Calculated properties

DD-PBE0 on HSE06 geometries run on monoclinic HfO₂ [P2₁/c], N–Ti defect pair (NO–TiHf), charge +2, spin 1/2, on the O site with 3 Hf at a mean 2.08 Å, about C1 symmetry, nucleus: O with 3 Hf at 2.04 to 2.12 Å, 2.8 Å from the atom with the most spin finished: isotropic hyperfine parameter a for ¹⁷O = -5.38 MHz, uniaxial hyperfine constant b of the oxygen-17 nucleus (A∥ = a + 2b) = -3.07 MHz, nuclear quadrupole coupling constant of ¹⁷O = -0.86 MHz, Voronoi atomic spin population ρ = 0.017 electrons
HSE run on ordered Hf₀.₅Zr₀.₅O₂ [Pc], Ga–vacancy defect pair (GaHf–VO), polar orthorhombic phase, Hf and Zr in alternate (001) planes, charge -2, spin 1/2, on the O site with 2 Hf and 1 Zr at a mean 2.11 Å, about C1 symmetry, nucleus: O with 1 Hf at 2.02 Å, 1 Ga at 2.04 Å and 1 Zr at 2.15 Å, 4.19 Å from the atom with the most spin finished: isotropic hyperfine parameter a for ¹⁷O = -17.0 MHz, uniaxial hyperfine constant b of the oxygen-17 nucleus (A∥ = a + 2b) = -1.89 MHz, nuclear quadrupole coupling constant of ¹⁷O = -2.32 MHz, η_EFG = 0.86, Voronoi atomic spin population ρ = 0.017 electrons, atomic s spin population ρ_s (PAW sphere) = 0.002 electrons